Computed values

When CaCu₂Zn₁₀ (space group Fmmm) is calculated with r²SCAN (remark: metallic, and in good metals electrons carry most of the heat), the ratio of bulk modulus to shear modulus is 2.39, the speed of sound (longitudinal) is 4.43 km/s, the transverse sound velocity is 2.30 km/s, the average acoustic velocity is 2.57 km/s, the Debye temp. is 311 K and the amorphous limit of the lattice thermal conductivity is 0.83 W m⁻¹ K⁻¹.
We ran r²SCAN on AgMg₂WO₆ (space group P2₁/c) and found that its C46 is -6.7 GPa.
When ScAlWO₆ (space group P3̄1c) is calculated with r²SCAN, the formation energy per atom is -3.00 eV atom⁻¹.
When LiBi₂RuO₆ (space group P2₁/c) is calculated with r²SCAN, the formation energy per atom is -1.39 eV atom⁻¹.
We ran r²SCAN on Ca₃Sc₂HfAs₆ (space group C2/m) and found that its theoretical bandgap is 0.00 eV.
When W₃Te₂Se₄ (space group P3m1) is calculated with r2SCAN shifted to the HSE06 gap with spin–orbit coupling, the refractive index perpendicular to the c axis at 589 nm is 4.57 and the real part of the refractive index for E ∥ c at 589 nm is 3.34.
When kusachiite (Bi₂CuO₄) is calculated with r²SCAN, the Cu NQCC (absolute value) is 14.5 MHz, the highest-frequency Cu NQR line is 7.24 MHz, the electric field gradient Vzz at O is -5.18 ×10²¹ V/m², the O quadrupolar asymmetry parameter ηQ is 0.45, the O NQCC (absolute value) is 3.21 MHz and the highest-frequency O NQR line is 0.927 MHz.
When CdGe2O5 (space group P-1) is calculated with r²SCAN, the conduction-band effective mass at 10° from [11̄0] is 0.25 m0, the conduction-band effective mass at 8° from [111] is 0.27 m0 and the conduction-band effective mass at 13° from [111̄] is 0.29 m0.